Calculated properties

At the PBEsol level, fergusonite YNbO4 in C2/c (+1.12% shear strain between [100] and [010]) shows a reciprocal of the direction-averaged inverse hole effective mass of 1.771 m0, a strain energy per atom of 0.293 meV/atom and a shear stress of 0.699 GPa.
At the revM06 level, Bi2Se3 in P31c (under biaxial strain of +2% in the (10-10) plane) shows a calculated band gap Eg of 2.70 eV. Experiment gives unstrained Bi2Se3 (tetradymite, R-3m) a band gap of 0.27 eV (298 K).
According to r²SCAN, BaPdSiGe2 in I4mm has a volume of 21.1 A^3/atom.
According to HSE06, Co6Mg3Al2Si in Immm (at 3 GPa) has a volume of 11.4 A^3/atom.
According to PET-OMAD-S (machine-learned potential), PbSn2MgTe4 in Pmm2 has a K0 of 43 GPa.
According to r2SCAN+rVV10, HfZrCu2Ga2 in P-6m2 (P-6m2 site ordering, fraction of unlike pairs = 50%) has a volume of 16.0 A^3/atom.
At the HSE06+D3 level, C6FI2N3O6 in C2 (-1% axial strain in the [001] direction) shows a cell length a of 11.13 angstrom, a cell parameter along the b axis of 8.770 angstrom, a lattice parameter c of 6.311 angstrom, a density ρ of 2.618 g/cc, a nearest-neighbor distance averaged over all atoms of 1.372 angstrom and a minimum first-shell distance around F of 1.315 angstrom.
According to r²SCAN, CaLaAgSSe2 in Cmcm has a modulus of rigidity (Hill average) of 15.84 GPa, an E_Hill of 42.96 GPa, a Poisson's ratio νH in the Hill approximation of 0.356, a longitudinal sound speed in the polycrystalline material of 3.686 km/s and an aggregate shear-wave velocity VS of 1.743 km/s.
At the evGW0@r2SCAN level, K2S3 in Cmc2_1 (uniaxial [100] strain of +2.4%, laterally clamped) shows a calculated lowest direct band-gap energy E_dir of 3.529 eV.
According to LDA, Hf4InC2Sb in P-6m2 has a DOS near EF (about ±0.2 eV) of 0.331 states/eV per atom.
At the r²SCAN level, BeAg2GeO4 in I-4 shows a Debye temperature from elastic constants of 331.3 K.
According to r²SCAN, Be2ZnCd2SSe4 in Cm (P1 order with 50% unlike pairs) has a calculated band gap Eg of 2.11 eV.
According to MVS, Mg4Sn3GeSb8 in P1 has a calculated band gap Eg of 1.22 eV.
At the HSE06 level, LiNbCoAl in F-43m (-0.8% uniaxial strain along [110]) shows a density ρ of 6.094 g/cc, a nearest-neighbor distance averaged over all atoms of 2.534 angstrom, a minimum first-shell distance around Co of 2.532 angstrom, a longest Co–X distance (X = first-shell neighbor) of 2.553 angstrom and a mean lateral strain ε_lat of 0.184 %.
According to HSE06, Ru2RhCo4Ni in P4/mmm (remark: doubtful: it includes the strain energy of another functional's geometry) has an E_form of 0.13 eV per atom.
At the r²SCAN level, Au2InGa2 in P6_3/mmc (+3% axial strain in the [0001] direction) shows a volume of 20.4 A^3/atom.